First-principles data

compound; case; functional; remark; reaction threshold energy from thermochemistry at 0 K [eV]
gas-phase dissociative ionization e⁻ + MoCpH2 → MoCpH⁺ + H + 2 e⁻; -; r2SCAN-D4//ωB97X-D3(BJ); not checked against measurements; 9.08
the gas-phase dissociative electron attachment e⁻ + RhCl2(NH2) → RhCl(NH2)⁻ + Cl; -; PBE0-D3(BJ)//ωB97X-D3(BJ); "not checked against measurements; a ground state's spin is unsure"; 0.56
gas-phase dissociative ionization e⁻ + Hdmap → dmap⁺ (rearranged) + H + 2 e⁻; parent molecule: 1-dimethylamino-2-propanol, dmap: 1-dimethylamino-2-propoxyl radical; r2SCAN-D4//ωB97X-D3(BJ); -; 9.19
the gas-phase ion-pair formation e⁻ + Mg(NH2)(OiPr) → Mg(OiPr)⁺ (rearranged) + NH2⁻ + e⁻; -; CCSD(T)//ωB97X-D3(BJ); not checked against measurements; 9.97
gas-phase ion-pair formation e⁻ + BH2(SMe) → BH2⁺ + SMe⁻ + e⁻; -; ωB97M-V//ωB97X-D3(BJ); not checked against measurements; 11.17
gas-phase dissociative ionization e⁻ + Ge(OEt) → Ge⁺ + OEt + 2 e⁻; -; r2SCAN-D4//ωB97X-D3(BJ); "not checked against measurements; a structure keeps a stray imaginary mode"; 11.54
gas-phase ion-pair formation e⁻ + GaH2Me → GaHMe⁺ + H⁻ + e⁻; -; B2GP-PLYP-D3(BJ)//ωB97X-D3(BJ); not checked against measurements; 9.22
gas-phase dissociative ionization e⁻ + SiH3(CH2tBu) → SiH3 + CH2tBu⁺ (rearranged) + 2 e⁻; -; CCSD(T)//ωB97X-D3(BJ); not checked against measurements; 10.22
gas-phase dissociative electron attachment e⁻ + GaMe2(OCH2CF3) → GaMe2 + OCH2CF3⁻; -; r2SCAN-D4//ωB97X-D3(BJ); not checked against measurements; 1.74
the gas-phase dissociative ionization e⁻ + GeF3(NH2) → GeF2(NH2)⁺ + F + 2 e⁻; -; CCSD(T)//ωB97X-D3(BJ); not checked against measurements; 13.92
the gas-phase dissociative electron attachment e⁻ + MoCl5(NCO) → MoCl5 + NCO⁻; -; ωB97M-V//ωB97X-D3(BJ); "not checked against measurements; far from the other functionals"; -2.22
TaF4(NH3) + F⁻ channel of DEA to gaseous TaF5(NH3); -; r2SCAN-D4//ωB97X-D3(BJ); not checked against measurements; 3.14